First-principles data

According to r2SCAN, a Pt interstitial in 4H-SiC (4H polytype, charge 0) (remark: such values missed their lab check) has a C 1s binding energy shift from the defect-free crystal in the initial-state approximation, for one atom 3.2 Å from the defect centre (lower value of 2 site types at this distance) of 0.06 eV, an initial-state C 1s core-level shift (CLS, binding-energy scale) from pristine bulk for one atom in the shell 3.2 Å from the defect center, higher in value of the shell's 2 site classes of 0.16 eV and an initial-state shift in C 1s core-electron binding energy (ΔCEBE) from its perfect-crystal value, for a single atom 3.8 Å from the defect center of -0.26 eV. At the r2SCAN level, an Al-vacancy complex in C in Fd-3m, #227 (charge +1) (remark: such values missed their lab check; one k-point can split like atoms by about 0.3 eV) shows a mean C 1s BE shift vs. defect-free bulk in the initial-state approximation (4 atoms 2.0 Å from the defect centre, lower-valued of 2 groups at this distance) of -0.03 eV, a mean C 1s BE shift vs. defect-free bulk in the initial-state approximation (2 atoms 2.0 Å from the defect centre, higher-valued of 2 groups at this distance) of 0.12 eV and a mean initial-state C 1s binding energy shift of 12 atoms at 2.7 Å from the defect centre, relative to the pristine crystal of 0.66 eV.